When Cs2CoTi2O6 (C2221) is calculated with PBE+U, the magnetic moment is 0.27 μB/atom. When Pb2TeS (R-3m) is calculated with LDA, the compression modulus is 56 GPa. We ran PBEsol on CsGeI3 (R3m, #160) (biaxially strained by +1% in the (11-20) plane, cell otherwise fixed) and found that its lowest ω_opt(Γ) (< 0 if imaginary) is 18.75 1/cm. When TiPN3 (Amm2, #38) is calculated with vdW-DF-cx, the calculated minimum vertical band gap is 0.513 eV.